DFT results

With PBE+D3(BJ), we obtain for Sb₂Se₃ (space group Pnma) a harmonic average of the effective mass of holes over crystal directions of 0.420 m₀.
Calculations on Bi₄S₃Se₃ (space group C2/m) with PBE+D3(BJ) (remark: doubtful: the gap is so narrow that the bands may be inverted) yield a harmonic average of the effective mass of holes over crystal directions of 0.152 m₀.
Calculations on Ge₂SSe (space group P2₁/m) with r2SCAN+rVV10+SOC yield a harmonic average of the effective mass of holes over crystal directions of 0.541 m₀.
Calculations on Bi4Se4IBr3 (space group Pm) with r2SCAN yield a harmonic average of the effective mass of holes over crystal directions of 1.200 m₀.
With PBEsol, we obtain for Sr₄Hf₃ZrO₁₂ (space group P4/m) (remark: doubtful) a harmonic average of the effective mass of holes over crystal directions of 2.574 m₀.
Calculations on In₂GeSiO₇ (space group Cm) with revPBE (remark: doubtful) yield a harmonic average of the effective mass of holes over crystal directions of 2.485 m₀.
Calculations on CdHg3I8 (space group Pmm2) with PBE+D3(BJ) yield a harmonic average of the effective mass of holes over crystal directions of 0.467 m₀.
Calculations on NaLiTaVO6 (space group R3) with PBE+U yield a harmonic average of the effective mass of holes over crystal directions of 2.728 m₀.